At the optPBE-vdW level, the (110) surface of V5Sb4 (I4/m) (20.7 Å film) shows a work function of 4.5 eV. At the HISS level, L12 Ni₃In(311) surface (4.4-Å-thick slab) shows a total magnetic moment per atom of 0.7 μ_B/atom. According to SCAN+rVV10, a neutral aluminum-on-molybdenum antisite in MoAl₂ (Cmcm) (supercell of 36 atoms) has a DOS near E_F (about ±0.4 eV) of 0.209 states/eV per atom. At the BEEF-vdW level, SrMg3C8 (Cm) (remark: doubtful) shows a reciprocal of the direction-averaged inverse hole effective mass of 5.314 m₀. At the HSE06 level, a niobium substitutional on titanium in L12 TiPt₃ (Pm-3m) (1-in-8 replacement) shows a substitutional energy of 1.4 eV. At the r2SCAN level, Mn₂FePtNi₂(110) surface (P4mm) (3.8-Å-thick slab) shows a work function of 4.5 eV. At the HSE06+D3(BJ) level, a sheet of Zr₂Pt₃Se₁₀ (C2/m) (1-layer) shows a theoretical band gap of 1.3 eV. According to r2SCAN+D3(BJ), a neutral selenium vacancy (next to 2 Cd and 2 Zn) in Cd₃ZnSe₂Te₂ (Amm2) (32-atom supercell, referenced to the pure elements) (remark: doubtful: it includes the strain energy of another functional's geometry) has a formation energy of 3.3 eV. According to HISS, IrCo(010) surface (Pnma) (8.4-Å-thick slab) has a work function of 4.9 eV. According to PBEsol, RbGaF₃ (P-1) has a theoretical direct band gap of 5.080 eV. According to PBEsol, Fe₃CoPtNi(110) surface (P4mm) (7.5-Å-thick slab) has a work function of 4.9 eV. At the PBEsol level, an antimony substitutional on germanium in BaAuGe (P2₁3) (1-in-8 replacement) shows a DOS near E_F (about ±0.4 eV) of 0.469 states/eV per atom. According to HSE06, Sr₂Ca₂Mg (I4/mmm) (remark: doubtful: it includes the strain energy of another functional's geometry) has a formation energy of 0.0 eV atom⁻¹. At the r2SCAN level, a hafnium substitutional on titanium in Zr₃TiN (R-3m) (1-in-7 replacement) shows a DOS near E_F (about ±0.4 eV) of 0.875 states/eV per atom. At the PBEsol level, NiB₄(11-20) surface (R-3m) (10.1-Å-thick slab) shows a work function of 5.2 eV. At the HISS level, Nb₂TiMoC₄(100) surface (I-4m2) (4.4-Å-thick slab) (remark: doubtful) shows a DOS near E_F (about ±0.2 eV) of 0.233 states/eV per atom.